## monoclinic O₅SZn₂ (space group C2/m, #12)
r2SCAN results
remark: has imaginary modes
largest imaginary phonon frequency: -50 cm-1
phonon cutoff frequency: 1283 cm-1
frequency of the highest longitudinal optical (LO) mode at the Γ point: 1282 cm-1

## orthorhombic O₂Sb (space group Pnna, #52)
r2SCAN results
remark: has imaginary modes
largest imaginary phonon frequency: -66 cm-1
phonon cutoff frequency: 826 cm-1

## YZnInSe3 (space group Cmcm)
r²SCAN+rVV10 results
remark: has imaginary modes
largest imaginary phonon frequency: -10 cm-1
phonon cutoff frequency: 244 cm-1
frequency of the highest longitudinal optical (LO) mode at the Γ point: 244 cm-1

## monoclinic F₇In₃Si (space group Cm, #8)
r²SCAN+rVV10 results
remark: has imaginary modes
largest imaginary phonon frequency: -56 cm-1
phonon cutoff frequency: 763 cm-1
frequency of the highest longitudinal optical (LO) mode at the Γ point: 763 cm-1

## cubic B₇ClMg₃O₁₃ (space group F-43c, #219)
r2SCAN results
remark: has imaginary modes
largest imaginary phonon frequency: -111 cm-1
phonon cutoff frequency: 1300 cm-1
frequency of the highest longitudinal optical (LO) mode at the Γ point: 1277 cm-1

## monoclinic O₅SeV (space group C2/c, #15)
r2SCAN results
remark: has imaginary modes
largest imaginary phonon frequency: -441 cm-1
phonon cutoff frequency: 960 cm-1

## CaO2 (space group I4/mmm)
r2SCAN results
remark: has imaginary modes
largest imaginary phonon frequency: -134 cm-1
phonon cutoff frequency: 922 cm-1

## rhombohedral AuF₆K (space group R-3m, #166)
r2SCAN results
remark: has imaginary modes
largest imaginary phonon frequency: -49 cm-1
phonon cutoff frequency: 663 cm-1
frequency of the highest longitudinal optical (LO) mode at the Γ point: 661 cm-1

## monoclinic IrO₇Sm₃ (space group Pm, #6)
r2SCAN results
remark: has imaginary modes
largest imaginary phonon frequency: -95 cm-1
phonon cutoff frequency: 726 cm-1
frequency of the highest longitudinal optical (LO) mode at the Γ point: 726 cm-1

## PbCuVO4(OH) (space group Pnma)
r2SCAN results
remark: has imaginary modes
largest imaginary phonon frequency: -24 cm-1
phonon cutoff frequency: 3351 cm-1
frequency of the highest longitudinal optical (LO) mode at the Γ point: 3351 cm-1

## Ag4ScF7 (space group C2/m)
r2SCAN results
remark: has imaginary modes
largest imaginary phonon frequency: -32 cm-1
phonon cutoff frequency: 597 cm-1
frequency of the highest longitudinal optical (LO) mode at the Γ point: 580 cm-1

## monoclinic Al₂O₆SrTi (space group C2/c, #15)
r2SCAN results
remark: has imaginary modes
largest imaginary phonon frequency: -34 cm-1
phonon cutoff frequency: 912 cm-1
frequency of the highest longitudinal optical (LO) mode at the Γ point: 912 cm-1

## cubic GeSc₂Se₄ (space group Fd-3m, #227)
r²SCAN+rVV10 results
remark: has imaginary modes
largest imaginary phonon frequency: -13 cm-1
phonon cutoff frequency: 285 cm-1

## orthorhombic Ag₂F₅Ni (space group Pbam, #55)
r²SCAN+U results
remark: has imaginary modes
largest imaginary phonon frequency: -47 cm-1

## hexagonal BaGaO₇YZn₃ (space group P6₃mc, #186)
r2SCAN results
remark: has imaginary modes
largest imaginary phonon frequency: -70 cm-1
phonon cutoff frequency: 685 cm-1

## hexagonal CaFeOS (space group P6₃mc, #186)
r2SCAN results
remark: has imaginary modes
largest imaginary phonon frequency: -37 cm-1
phonon cutoff frequency: 671 cm-1

## oxyapatite (Ca₁₀O₂₅P₆)
r2SCAN results
remark: has imaginary modes
largest imaginary phonon frequency: -61 cm-1
phonon cutoff frequency: 1137 cm-1

## CaCu5-type Ir₅Th
r2SCAN results
remark: has imaginary modes
largest imaginary phonon frequency: -70 cm-1
phonon cutoff frequency: 237 cm-1

## AgCo(SO4)2 (space group P-1)
r²SCAN+U results
remark: has imaginary modes
largest imaginary phonon frequency: -67 cm-1
phonon cutoff frequency: 1227 cm-1

## monoclinic Ca₂LaO₆Ta (space group C2/m, #12)
r2SCAN results
remark: has imaginary modes
largest imaginary phonon frequency: -120 cm-1
phonon cutoff frequency: 779 cm-1

## AgHgVO4 (space group C2)
r2SCAN results
remark: has imaginary modes
largest imaginary phonon frequency: -15 cm-1
phonon cutoff frequency: 891 cm-1
frequency of the highest longitudinal optical (LO) mode at the Γ point: 889 cm-1

## orthorhombic As₂BaTi (space group Cmcm, #63)
r²SCAN+rVV10 results
remark: has imaginary modes
largest imaginary phonon frequency: -18 cm-1

## tetragonal AsCaK (space group P4/nmm, #129)
r²SCAN+rVV10 results
remark: has imaginary modes
largest imaginary phonon frequency: -13 cm-1
phonon cutoff frequency: 266 cm-1
frequency of the highest longitudinal optical (LO) mode at the Γ point: 238 cm-1

## Ge2Te2S (space group Cmc21)
r²SCAN+rVV10 results
remark: has imaginary modes
largest imaginary phonon frequency: -40 cm-1
phonon cutoff frequency: 304 cm-1

## monoclinic MoO₉Sr₃Ti₂ (space group C2/m, #12)
r²SCAN+U results
remark: has imaginary modes
largest imaginary phonon frequency: -105 cm-1
phonon cutoff frequency: 831 cm-1

## orthorhombic O₁₀Sr₄V₃ (space group Immm, #71)
r²SCAN+U results
remark: has imaginary modes
largest imaginary phonon frequency: -498 cm-1

## monoclinic CaNNbO₂ (space group P2₁/c, #14)
r2SCAN results
remark: has imaginary modes
largest imaginary phonon frequency: -335 cm-1
phonon cutoff frequency: 892 cm-1

## hexagonal CuSe
r2SCAN results
remark: has imaginary modes
largest imaginary phonon frequency: -42 cm-1
phonon cutoff frequency: 275 cm-1

## monoclinic AsBa₆Bi₃ (space group P2₁/c, #14)
r²SCAN+rVV10 results
remark: has imaginary modes
largest imaginary phonon frequency: -12 cm-1
phonon cutoff frequency: 156 cm-1
frequency of the highest longitudinal optical (LO) mode at the Γ point: 156 cm-1

## orthorhombic Bi₂Fe₂Ga₂O₉ (space group Pbam, #55)
r²SCAN+U results
remark: has imaginary modes
largest imaginary phonon frequency: -33 cm-1
phonon cutoff frequency: 877 cm-1
frequency of the highest longitudinal optical (LO) mode at the Γ point: 877 cm-1

## rhombohedral La₂MgO₆V (space group R-3, #148)
r²SCAN+U results
remark: has imaginary modes
largest imaginary phonon frequency: -476 cm-1
phonon cutoff frequency: 728 cm-1

## K2MoBr5Cl (space group C2)
r²SCAN+U+rVV10 results
remark: has imaginary modes
largest imaginary phonon frequency: -37 cm-1
phonon cutoff frequency: 339 cm-1
frequency of the highest longitudinal optical (LO) mode at the Γ point: 339 cm-1